Relaxed structures from a DFT study of interstitial N at the coincidence interface of Si-terminated CoSi2(111) with N-terminated wurtzite AlN(000-1)

They can include metastable forms and reference structures, such as a clean host or a free molecule. Learned potentials proposed many of the starting structures, and made any amorphous part.

A slab (Al52Co36N53Si72, net moment 8 μB), relaxed in r2SCAN with the first 53 atoms held:
213
Lattice="11.2757 0 0 -5.6379 9.765 0 0 0 33.66" pbc="T T F"
N 0.176 6.709 13.651
N 9.715 0.719 13.846
N 4.488 2.232 13.799
N 7.559 2.936 13.782
N -0.649 3.712 13.794
N 2.351 4.533 13.793
N 5.415 5.24 13.789
N -2.798 5.924 13.778
N 3.19 7.514 13.79
N 6.253 8.213 13.85
N -2.012 8.928 13.806
N 0.988 9.7 13.783
N 1.488 1.466 13.862
Al 6.229 1.706 14.346
Al 3.259 0.918 14.441
Al 9.303 2.517 14.44
Al 4.09 4 14.354
Al 7.144 4.7 14.353
Al -1.04 5.482 14.376
Al 1.856 6.281 14.371
Al 4.889 6.96 14.434
Al -0.272 8.388 14.364
Al 1.117 3.248 14.46
Al -3.301 7.631 14.463
Al 2.716 9.279 14.459
Al 0.179 0.21 14.569
Si 2.111 7.807 16.637
Si -1.71 7.852 16.642
Si 2.057 1.276 16.737
Si 9.616 1.294 16.721
Si 0.177 4.501 16.654
Si 5.817 7.832 16.716
Si 5.848 1.311 16.752
Si 3.943 4.515 16.758
Si 7.682 4.557 16.756
Co 0.189 6.721 16.759
Co 0.189 0.208 17.189
Co 3.943 0.233 17.203
Co 7.775 0.165 17.151
Co -1.701 3.445 17.211
Co 1.996 3.418 17.222
Co 3.966 6.725 17.178
Co -3.564 6.808 17.154
Co 5.824 3.458 17.36
Si -1.681 5.663 17.95
Si 2.048 5.628 17.963
Si 0.211 8.884 17.974
Si 7.712 2.344 18.084
Si 0.158 2.354 18.128
Si 3.924 2.384 18.12
Si 5.842 5.656 18.052
Si -3.567 8.929 18.094
Si 3.972 8.88 18.094
N 3.216 0.968 6.536
N 9.28 2.467 6.5
N 4.081 3.968 6.55
N -1.122 5.465 6.548
N 4.951 6.968 6.5
N -0.26 8.471 6.539
N 0.176 0.207 6.617
N 6.244 1.714 6.627
N 1.04 3.209 6.616
N 7.111 4.72 6.625
N 1.91 6.225 6.621
N -3.29 7.731 6.614
N 2.782 9.23 6.613
Al 9.705 0.783 6.947
Al 4.462 2.233 6.927
Al -0.749 3.721 6.897
Al 5.327 5.244 6.912
Al 0.121 6.737 6.909
Al 3.281 7.458 6.939
Al 6.202 8.173 6.949
Al -1.95 9.019 6.909
Al 1.001 9.681 6.95
Al 1.532 1.44 6.964
Al 7.609 2.947 6.953
Al 2.391 4.451 6.957
Al -2.806 5.96 6.951
N 9.731 0.691 8.893
N 1.466 1.464 8.904
N 4.523 2.202 8.908
N 7.544 2.968 8.904
N -0.668 3.696 8.882
N 2.34 4.465 8.897
N 5.394 5.22 8.901
N -2.875 5.972 8.891
N 0.197 6.716 8.889
N 3.206 7.483 8.887
N 6.259 8.24 8.895
N -2.011 8.961 8.887
N 1.062 9.745 8.892
Al -1.113 5.453 9.343
Al -0.262 8.475 9.348
Al 0.181 0.21 9.448
Al 3.212 0.951 9.394
Al 6.247 1.719 9.431
Al 9.299 2.458 9.382
Al 1.045 3.213 9.432
Al 4.093 3.964 9.385
Al 7.111 4.718 9.427
Al 1.918 6.223 9.403
Al 4.954 6.976 9.384
Al -3.296 7.723 9.428
Al 2.784 9.229 9.428
N 3.204 0.952 11.349
N 9.299 2.456 11.333
N 4.084 3.975 11.339
N -1.12 5.448 11.282
N 1.931 6.23 11.313
N 4.948 6.987 11.337
N -0.27 8.48 11.29
N 2.777 9.241 11.349
N 0.181 0.21 11.376
N 6.243 1.71 11.357
N 1.065 3.21 11.358
N 7.126 4.71 11.351
N -3.302 7.707 11.353
Al 0.175 6.718 11.764
Al 9.723 0.714 11.907
Al 1.483 1.459 11.916
Al 4.498 2.216 11.862
Al 7.564 2.951 11.86
Al -0.674 3.714 11.854
Al 2.351 4.488 11.864
Al 5.39 5.232 11.856
Al -2.831 5.955 11.854
Al 3.211 7.489 11.862
Al 6.249 8.222 11.91
Al -1.998 8.958 11.861
Al 1.026 9.711 11.857
Si 7.718 0.206 19.546
Si -3.576 6.731 19.543
Si 0.184 6.724 19.483
Si 3.957 6.722 19.543
Si 0.186 0.208 19.581
Si 3.944 0.223 19.568
Si -1.701 3.456 19.562
Si 2.053 3.453 19.574
Si 5.825 3.466 19.631
Co -1.67 5.648 20.235
Co 2.046 5.651 20.212
Co 0.195 8.867 20.244
Co 5.826 5.65 20.337
Co -3.565 8.891 20.339
Co 3.945 8.888 20.345
Co 0.177 2.376 20.369
Co 3.934 2.381 20.374
Co 7.715 2.363 20.351
Si 2.061 1.288 21.137
Si 5.827 1.276 21.087
Si 9.584 1.287 21.143
Si 0.182 4.549 21.078
Si 3.937 4.565 21.092
Si 7.721 4.556 21.075
Si -1.689 7.805 21.086
Si 2.072 7.808 21.08
Si 5.832 7.811 21.126
Si 2.074 5.634 22.465
Si 7.702 2.382 22.642
Si -1.699 5.621 22.559
Si 5.821 5.638 22.634
Si -3.56 8.888 22.638
Si 0.202 8.907 22.565
Si 0.18 2.366 22.665
Si 3.945 2.389 22.658
Si 3.958 8.903 22.65
Co 2.066 1.268 23.441
Co 5.824 1.287 23.392
Co 0.229 4.576 23.393
Co 3.89 4.59 23.429
Co 7.712 4.557 23.381
Co -1.681 7.802 23.398
Co 2.072 7.761 23.395
Co 5.853 7.822 23.433
Co 9.57 1.301 23.454
Si 0.148 6.747 23.977
Si 0.178 0.215 24.211
Si 3.951 0.228 24.181
Si 7.696 0.221 24.177
Si 2.073 3.378 24.155
Si -1.706 3.469 24.173
Si 5.82 3.473 24.165
Si -3.581 6.71 24.178
Si 4.031 6.765 24.153
Co 2.003 5.676 24.892
Si 0.145 4.417 25.626
Si -1.808 7.876 25.612
Si 2.164 7.914 25.628
Si 5.824 1.336 25.689
Si 4.034 4.505 25.734
Si 7.672 4.536 25.682
Si 2.094 1.318 25.764
Si 9.538 1.323 25.769
Si 5.823 7.776 25.758
Co 4.013 0.134 26.513
Co 7.602 0.131 26.524
Co 0.184 0.215 26.506
Co 5.848 3.457 26.471
Co -1.672 3.596 26.518
Co 2.042 3.611 26.457
Co -3.468 6.705 26.511
Co 3.811 6.675 26.456
Si 0.201 2.377 27.143
Si 3.959 8.884 27.145
Si 3.918 2.363 27.15
Si 7.74 2.363 27.169
Si 5.83 5.674 27.15
Si -1.435 5.821 27.198
Si 1.721 5.838 27.24
Si 0.156 8.575 27.197
Si -3.588 8.902 27.151
N 0.126 6.755 27.486

A slab (Al52Co36N52Si72, net moment 8 μB), relaxed in r2SCAN with the first 53 atoms held:
212
Lattice="11.2757 0 0 -5.6379 9.765 0 0 0 33.66" pbc="T T F"
N 0.176 6.709 13.651
N 9.715 0.719 13.846
N 4.488 2.232 13.799
N 7.559 2.936 13.782
N -0.649 3.712 13.794
N 2.351 4.533 13.793
N 5.415 5.24 13.789
N -2.798 5.924 13.778
N 3.19 7.514 13.79
N 6.253 8.213 13.85
N -2.012 8.928 13.806
N 0.988 9.7 13.783
N 1.488 1.466 13.862
Al 6.229 1.706 14.346
Al 3.259 0.918 14.441
Al 9.303 2.517 14.44
Al 4.09 4 14.354
Al 7.144 4.7 14.353
Al -1.04 5.482 14.376
Al 1.856 6.281 14.371
Al 4.889 6.96 14.434
Al -0.272 8.388 14.364
Al 1.117 3.248 14.46
Al -3.301 7.631 14.463
Al 2.716 9.279 14.459
Al 0.179 0.21 14.569
Si 2.111 7.807 16.637
Si -1.71 7.852 16.642
Si 2.057 1.276 16.737
Si 9.616 1.294 16.721
Si 0.177 4.501 16.654
Si 5.817 7.832 16.716
Si 5.848 1.311 16.752
Si 3.943 4.515 16.758
Si 7.682 4.557 16.756
Co 0.189 6.721 16.759
Co 0.189 0.208 17.189
Co 3.943 0.233 17.203
Co 7.775 0.165 17.151
Co -1.701 3.445 17.211
Co 1.996 3.418 17.222
Co 3.966 6.725 17.178
Co -3.564 6.808 17.154
Co 5.824 3.458 17.36
Si -1.681 5.663 17.95
Si 2.048 5.628 17.963
Si 0.211 8.884 17.974
Si 7.712 2.344 18.084
Si 0.158 2.354 18.128
Si 3.924 2.384 18.12
Si 5.842 5.656 18.052
Si -3.567 8.929 18.094
Si 3.972 8.88 18.094
N 3.216 0.968 6.536
N 9.28 2.467 6.5
N -1.122 5.465 6.548
N 4.951 6.968 6.5
N -0.26 8.471 6.539
N 0.176 0.207 6.617
N 6.244 1.714 6.627
N 1.04 3.209 6.616
N 4.081 3.968 6.55
N 7.111 4.72 6.625
N 1.91 6.225 6.621
N -3.29 7.731 6.614
N 2.782 9.23 6.613
Al 9.705 0.783 6.947
Al 4.462 2.233 6.928
Al -0.749 3.721 6.897
Al 5.327 5.244 6.912
Al 0.121 6.737 6.909
Al 3.281 7.458 6.939
Al 6.202 8.173 6.949
Al -1.95 9.019 6.909
Al 1.001 9.681 6.95
Al 1.532 1.44 6.964
Al 7.609 2.947 6.953
Al 2.391 4.451 6.957
Al -2.806 5.96 6.95
N 9.731 0.691 8.894
N 1.466 1.464 8.904
N 4.523 2.202 8.908
N 7.544 2.968 8.904
N -0.668 3.696 8.882
N 2.34 4.465 8.897
N 5.394 5.22 8.901
N -2.875 5.972 8.891
N 0.197 6.716 8.888
N 3.206 7.483 8.887
N 6.259 8.24 8.896
N -2.011 8.961 8.887
N 1.062 9.745 8.892
Al -1.113 5.453 9.343
Al -0.262 8.475 9.348
Al 0.181 0.21 9.448
Al 3.212 0.951 9.394
Al 6.247 1.719 9.431
Al 9.299 2.458 9.382
Al 1.045 3.213 9.432
Al 4.093 3.964 9.385
Al 7.111 4.718 9.427
Al 1.918 6.223 9.403
Al 4.954 6.976 9.384
Al -3.296 7.723 9.428
Al 2.784 9.229 9.428
N 3.204 0.952 11.349
N 9.299 2.456 11.333
N 4.084 3.975 11.339
N -1.12 5.448 11.282
N 1.931 6.23 11.313
N 4.948 6.987 11.337
N -0.27 8.48 11.29
N 2.777 9.241 11.349
N 0.181 0.21 11.376
N 6.243 1.711 11.357
N 1.065 3.21 11.358
N 7.126 4.71 11.351
N -3.302 7.707 11.353
Al 0.175 6.718 11.764
Al 9.723 0.715 11.907
Al 1.483 1.459 11.916
Al 4.498 2.216 11.862
Al 7.564 2.951 11.859
Al -0.674 3.714 11.855
Al 2.351 4.488 11.864
Al 5.391 5.232 11.856
Al -2.831 5.955 11.854
Al 3.211 7.489 11.862
Al 6.249 8.222 11.91
Al -1.998 8.958 11.861
Al 1.026 9.711 11.857
Si 7.713 0.203 19.546
Si -3.569 6.727 19.543
Si 0.188 6.723 19.491
Si 3.952 6.719 19.543
Si 0.185 0.208 19.584
Si 3.952 0.22 19.568
Si -1.7 3.462 19.562
Si 2.055 3.46 19.575
Si 5.826 3.466 19.63
Co -1.664 5.648 20.242
Co 2.047 5.652 20.217
Co 7.715 2.363 20.343
Co 5.827 5.646 20.331
Co -3.559 8.888 20.34
Co 0.198 8.864 20.252
Co 3.938 8.884 20.345
Co 0.177 2.385 20.369
Co 3.937 2.382 20.368
Si 2.063 1.292 21.109
Si 5.831 1.275 21.088
Si 9.582 1.288 21.117
Si 0.186 4.556 21.108
Si 3.936 4.566 21.094
Si 7.724 4.555 21.074
Si -1.682 7.803 21.109
Si 2.068 7.803 21.109
Si 5.83 7.807 21.096
Si 2.061 5.644 22.482
Si 7.707 2.382 22.636
Si -1.684 5.63 22.574
Si 5.826 5.634 22.631
Si -3.537 8.878 22.641
Si 0.204 8.894 22.58
Si 3.937 8.892 22.65
Si 0.182 2.394 22.665
Si 3.953 2.39 22.656
Co 2.07 1.271 23.396
Co 5.832 1.286 23.387
Co 9.576 1.3 23.413
Co 0.237 4.599 23.438
Co 3.881 4.597 23.427
Co 7.718 4.557 23.375
Co 2.058 7.746 23.439
Co -1.669 7.798 23.426
Co 5.855 7.821 23.384
Si 2.068 3.381 24.142
Si 5.826 3.473 24.143
Si 0.141 6.755 24.094
Si 4.028 6.772 24.138
Si 0.187 0.212 24.163
Si 3.948 0.213 24.174
Si 7.708 0.2 24.173
Si -1.68 3.474 24.168
Si -3.569 6.725 24.169
Co 2.003 5.678 24.984
Si 2.075 1.309 25.705
Si 5.832 1.302 25.686
Si 9.561 1.314 25.712
Si 0.134 4.534 25.731
Si 4.034 4.507 25.713
Si 7.706 4.552 25.677
Si -1.631 7.778 25.74
Si 5.824 7.802 25.697
Si 2.058 7.867 25.734
Co 2.054 3.529 26.429
Co 5.861 3.453 26.443
Co 3.892 6.71 26.424
Co 0.188 0.216 26.451
Co 3.934 0.193 26.47
Co 7.702 0.186 26.496
Co -1.667 3.491 26.491
Co -3.556 6.751 26.465
Si 0.207 2.344 27.089
Si 3.948 2.372 27.089
Si 7.732 2.372 27.134
Si -1.798 5.61 27.134
Si 5.841 5.649 27.087
Si -3.598 8.912 27.076
Si 3.995 8.899 27.091
Si 0.162 8.996 27.135
Si 2.378 5.465 27.439
